DFT results

- zinc-blende BP in F-43m, Ge substituting for P, 1 in 27: PBEsol (remark: doubtful) total spin magnetic moment of the cell 0.000 μ_B, largest on-site spin moment 0.000 μ_B
- monoclinic Ti2Sc2O7 in C2/m, lead-for-scandium substitution (PbSc), 16.7% Pb: PBEsol total spin magnetic moment of the cell 1 μ_B, largest on-site spin moment 0.128 μ_B
- SrHfO3 in Pnma, neutral Hf vacancy, 40-atom cell: PBE total spin magnetic moment of the cell 4 μ_B, largest on-site spin moment 0.652 μ_B
- monoclinic HfMgSi2O7 in C2, copper-for-magnesium substitution (CuMg), 1 in 4: r²SCAN total spin magnetic moment of the cell 1 μ_B, largest on-site spin moment 0.714 μ_B
- trirutile magnesium ditantalate, molybdenum-for-tantalum substitution (MoTa), 1 in 8: PBE total spin magnetic moment of the cell 0.999 μ_B
- tetragonal ZrHfSi2O8 in I-4, gallium-for-silicon substitution (GaSi) (site 1 of 2), 1 in 4: LAK total spin magnetic moment of the cell 1 μ_B, largest on-site spin moment 0.111 μ_B
- thortveitite-type YDS, neutral yttrium vacancy defect (VY), 33-atom cell: PBE total spin magnetic moment of the cell 3 μ_B, largest on-site spin moment 0.270 μ_B
- Si2N2O in Cmc21, P substituting for O, 1 in 6: PBEsol total spin magnetic moment of the cell 1 μ_B, largest on-site spin moment 0.342 μ_B
- Y2Ge2O7 in C2/m, Ca substituting for Y, 1 in 6: SCAN total spin magnetic moment of the cell 1 μ_B, largest on-site spin moment 0.234 μ_B
- rhombohedral CdK4P2 in R-3m, neutral potassium vacancy defect (VK) (10-fold site), 28-atom cell: PBE total spin magnetic moment of the cell 0.997 μ_B, largest on-site spin moment 0.051 μ_B
- monoclinic GeSi3O8 in C2, neutral silicon vacancy defect (VSi) (site 2 of 2), 24-atom cell: PBE+D3 total spin magnetic moment of the cell 4 μ_B, largest on-site spin moment 0.976 μ_B
- R-phase BFO, neutral iron vacancy defect (VFe), 30-atom cell: r²SCAN+rVV10 total spin magnetic moment of the cell 2 μ_B, largest on-site spin moment 3.748 μ_B